Computed values

compound, symmetry, case, functional, remark, result
Pt grown pseudomorphically on Ti(0001), -, -, GGA-PBEsol, the same calculation in r2SCAN+rVV10 missed its lab check on wetting; the slab's magnetism may be an artefact, "layer 1 addition energy per atom, relative to the equilibrium bulk metal (negative: wets) -1.42 eV; formation energy per atom of monolayer 2 relative to the unstrained bulk metal 0.41 eV; formation energy per atom of monolayer 3 relative to the unstrained bulk metal 0.27 eV; Δγ for the first monolayer, bulk-metal reference -3.12 J/m2; burial energy per atom of the first monolayer, below the substrate's top layer 0.34 eV"
diamond cubic Si, Fd-3m, "Mg on Si's site, net spin 2 μB at charge 0 and 1 μB at charge -1", DD-r2SCAN, the spin is unsure, "mass-weighted displacement ΔQ between charge states 0 and -1 1.36 amu^½ Å; largest atom displacement on changing charge state, 0/-1 0.10 angstrom"
gas-phase H-atom attack on Ni(dmap)2 that leaves Ni(CH3N(CH3)CH2C(CH3)O)(dmap) and releases H2, -, dmap: 1-dimethylamino-2-propoxide, transition-state theory with Eckart tunneling on r2SCAN-D4//ωB97X-D3(BJ), not checked against measurements, common logarithm of the high-pressure limiting rate coefficient in cm³ molecule⁻¹ s⁻¹ at 100 °C -8.7; common logarithm of the high-pressure limiting rate coefficient in cm³ molecule⁻¹ s⁻¹ at 200 °C -8.6; common logarithm of the high-pressure limiting rate coefficient in cm³ molecule⁻¹ s⁻¹ at 300 °C -8.7; common logarithm of the high-pressure limiting rate coefficient in cm³ molecule⁻¹ s⁻¹ at 400 °C -8.7
amorphous SiO2 with 4.1 OH per nm², -, "etch step (*O)2SiF2 + MeOH(g) → (*O)SiF2(OCH3) + *OH (MeOH breaking the Si-O back bond; once the site has reacted with 1 HF), at the Si that starts bonded to F at 1.57, F at 1.58, O at 1.59 and O at 1.61 Å, whose 1.61 Å bond breaks, 1.45 nm² cell", rev-vdW-DF2//r2SCAN+rVV10, "r2SCAN+rVV10 missed its lab check on barriers; a higher saddle may lie on the way; one patch of a glass that a learned potential made; one site of one small amorphous model; the surface is metastable, as it has a lower form", ΔE‡ relative to the adsorbed reactants 1.49 eV; TS energy relative to isolated reactants 0.65 eV; back-reaction barrier 1.03 eV
CO on an unsupported h-BN monolayer, -, "coverage 0.74 per nm², intact", r2SCAN+rVV10, not checked against measurements, E_ads (negative for stable adsorption) -0.12 eV
the aqueous half-reaction [Cu(C6H5O7)(H2O)3]⁻ + e⁻ ⇌ [Cu(C6H5O7)(H2O)]²⁻ + 2 H2O, -, "ligand, in any protonation state: citrate", r2SCAN-D4/SMD//B3LYP-D4 with no outer waters and a literature proton hydration energy, the same calculation in ωB97M-V/SMD missed its lab check; the method's mean absolute error on like measurements is 0.26 V, standard electrode potential vs SHE -0.36 V
"fluorinated α-Al2O3(0001), with 15.3 bridging F per nm², after adsorbing 4.4 HF per nm²", -, 1.37 nm² cell, r2SCAN+rVV10, "a rebuilt layer, which a real surface needn't reach", HOMO level of the slab relative to vacuum -8.27 eV; CBM of the slab vs. vacuum -1.46 eV
amorphous 1:4:1 indium-gallium-zinc oxide, -, "O atom (bonded to 2 In and 2 Ga; 3.52 Å from the defect) at interstitial H (charge +1; as a hydroxyl; nearest metals Ga at 2.4 Å, Ga at 2.5 Å, Ga at 2.6 Å, Ga at 2.6 Å and In at 2.7 Å)", LAK on r2SCAN geometries, such values missed their lab check; a learned potential made the glass, ¹⁷O quadrupolar coupling constant C_Q 1.92 MHz
3C-SiC, F-43m, "vacancy on C's site, charge +2, no free-carrier scattering, 1e20 defects/cm³", HSE06 (partly with r2SCAN force constants) + T-matrix and Boltzmann transport, "the same calculation in r2SCAN missed its lab check on dopants that give free carriers; the defect's scattering is probably a little low; may not be converged in the phonon mesh; from a small supercell, whose images affect the defect strongly; a lower structure may have been missed; this charge state may not be the stable one", phonon thermal conductivity k_ph at room temperature for a Casimir length of 20 nm 29.9 W/m·K; phonon thermal conductivity k_ph at room temperature for a Casimir length of 100 nm 62.6 W/m·K; phonon thermal conductivity k_ph at room temperature for a Casimir length of 1000 nm 105 W/m·K
the gas-phase reaction Ga(NEtMe)3 + HF → GaF(NEtMe)2 + HNEtMe, -, -, PBE0-D3(BJ), not checked against measurements, 298 K reaction enthalpy -65.0 kJ/mol; reaction entropy at 298 K and 1 bar 45 J/(mol K)
amorphous indium-gallium oxide (3:1 In:Ga), -, "O atom (bonded to 4 In; 3.72 Å from the defect) at an O vacancy (charge +2; the missing O was bonded to 3 In and 1 Ga; nearest metals In at 2.2 Å, Ga at 2.3 Å, In at 2.3 Å, In at 2.8 Å and Ga at 3.1 Å)", LAK on r2SCAN geometries, such values missed their lab check; a learned potential made the glass, ¹⁷O quadrupolar coupling constant C_Q -1.88 MHz
bare anatase TiO2(101), -, "surface O atom (bonded to Ti, and to Mo of the adsorbate; 1.1 Å above the adsorbate-free surface's top heavy atom) beside the adsorbed product of the step MoO2Cl* → MoO2* + Cl* (earlier: MoO2Cl2 dissociates at its bond to Cl), coverage 0.86 per nm²", r2SCAN ΔSCF on r2SCAN+rVV10 geometries, "its lab check passed, but had no case like this; the product may have lower forms", "O 1s BE (vs. E_vac of the adsorbate-free surface, one-point calibration to experiment) 535.85 eV; O 1s binding energy shift relative to the substrate peak 0.27 eV; ΔBE_initial(O 1s) vs. substrate peak 0.08 eV; relaxation contribution to the O 1s chemical shift with respect to the substrate peak 0.19 eV"
Sn-site In in free-standing 1T-SnSe2 single layer, -, -, HSE, the defect holds the carrier little better than the perfect sheet does; such values missed their lab check, E(2+/+) - E_VBM -0.24 eV; E_CBM - E(2+/+) 1.76 eV; ε(+2/+1) − E_vac -6.82 eV
diamond-cubic Ge, Fd-3m, "N on Ge's site next to a vacancy of Ge, net spin 1 μB at charge -2 and 0 μB at charge -3", DD-r2SCAN, "other motions may carry the capture; depends on the cell's size; such barriers missed their lab check, and real ones can be far lower", Marcus barrier height for hole trapping at the defect with charge -3 0.79 eV
TiN(100) (clean surface), -, "inhibitor layer of benzenethiol (bound by PhSH → C6H5S* + ½ H2), 1.78 nm² cell", RPBE//r2SCAN+rVV10, r2SCAN+rVV10 missed its lab check on layers' densities and losses, "saturation density of molecules, until sites are exhausted or further molecules bind over 1.1 eV more weakly than the first 3.4 molecules per nm²"
"AlN(10-10), with one NH2 on each top Al and one H on each top N", -, "surface N atom (bonded to 3 Al, and to Al of the adsorbate; 1.6 Å below the adsorbate-free surface's top heavy atom) beside the adsorbed product of the step N-H* + N-AlEt2* → (N)2AlEt* + C2H6 (earlier: AlEt3 monomer binds at N-H and loses Et as C2H6), coverage 1.08 per nm²", HSE06 ΔSCF on r2SCAN+rVV10 geometries, "its lab check passed, but had no case like this; the product may have lower forms", "N 1s BE (vs. E_vac of the adsorbate-free surface, one-point calibration to experiment) 401.06 eV; N 1s binding energy shift relative to the substrate peak 0.12 eV"
amorphous 1:3:2 indium-gallium-zinc oxide, -, "96 O atoms, defect-free, quenched sample 3", HSE06 on r2SCAN geometries, such values missed their lab check; a learned potential made the glass, mean absolute ¹⁷O quadrupolar coupling constant C_Q over all sites 4.05 MHz; mean oxygen-17 quadrupolar coupling magnitude C_Q for the 58 atoms with 3 metal nearest neighbours 4.92 MHz; mean oxygen-17 quadrupolar coupling magnitude C_Q for the 36 atoms with 4 metal nearest neighbours 2.70 MHz
"aqueous conversion of [Sn(CH3N5)(OH)(H2O)2]⁺ (distorted seesaw, singlet, ligand bound by 1 ring N, protonated at ring N) to [Sn(CH3N5)(OH)(H2O)]⁺ (trigonal pyramidal, singlet, ligand bound by 1 ring N, protonated at ring N)", -, "balanced by liquid water; ligand, in any protonation state: 5-aminotetrazolate", PBE0-D3(BJ)/SMD//B3LYP-D4 with no outer waters, not checked against measurements, change in standard Gibbs free energy at 25 °C -2.9 kJ/mol
electron-impact dissociative attachment of MnI2 gas forming MnI and I⁻, -, -, CCSD(T)//ωB97X-D3(BJ), not checked against measurements, "E_th (thermochemical, 0 K) 0.26 eV"
dissociation of Mo(CH3C(CH2)(CH3)N)* into Mo* and CH3C(CH2)(CH3)N* on Si-terminated Mo5Si3(110), -, -, harmonic transition-state theory on r2SCAN+rVV10//rev-vdW-DF2, the same calculation in rev-vdW-DF2 missed its lab check on barriers, log10 k_fwd (s⁻¹) at 200 °C 1.8; log10 k_fwd (s⁻¹) at 300 °C 3.6; log10 k_fwd (s⁻¹) at 400 °C 4.9; log10 of the backward rate constant in site⁻¹ s⁻¹ at 300 °C and unit coverages 8.1
amorphous gallium-zinc oxide (1:5 Ga:Zn), -, "O atom (bonded to 1 Ga and 2 Zn; 2.96 Å from the defect) at an O vacancy (charge 0; the missing O was bonded to 4 Zn; nearest metals Zn at 1.4 Å, Zn at 1.9 Å, Zn at 1.9 Å, Ga at 3.3 Å and Zn at 3.5 Å)", LAK on r2SCAN geometries, such values missed their lab check; a learned potential made the glass, ¹⁷O quadrupolar coupling constant C_Q 2.83 MHz
alpha-MoSi2, I4/mmm, Y on Mo's site, GGA-PBEsol, not checked against measurements, "change in defect formation energy at -1.5% volumetric strain under hydrostatic deformation 275 meV; change in defect formation energy at +1.5% volumetric strain under hydrostatic deformation -273 meV; formation energy shift under -2% in-plane biaxial strain on (001) 412 meV; formation energy shift under +2% in-plane biaxial strain on (001) -490 meV; formation energy change ΔE_form (uniaxial stress ∥ [100], -1% strain) 68 meV; formation energy change ΔE_form (uniaxial stress ∥ [100], +1% strain) -98 meV"
Rh, Fm-3m, "cleavage through a sheet of As on Rh sites in the (111) plane, 4.0 As per nm² or 1 per 4 primitive cells of the plane, neutral cell, cut between atomic planes 2.19 Å apart", PBEsol on rescaled r2SCAN geometries, not checked against measurements, "rigid ΔW_sep per As atom (doped minus pure crystal) -1.29 eV; peak cohesive stress in unrelaxed cleavage, approximated by the stress at r2SCAN's peak-stress opening 31.3 GPa; peak traction change Δσ_max/σ_max,0 relative to the pure crystal (estimated at the r²SCAN peak opening) -17.3 %"
five-coordinate site of α-AlF3(01-12), -, "reaction Al* + 3 F* + 2 H(Me2amd)(g) → Al vacancy + AlF(Me2amd)2(g) + 2 HF(g) (Me2amd = N,N'-dimethylacetamidinate) at a top Al atom (originally bonded to 5 F), 1.92 nm² cell", HSE06-D3(BJ)//r2SCAN+rVV10, r2SCAN+rVV10 missed its lab check on which materials etch, "overall reaction energy, normalised to the number of atoms removed 5.30 eV"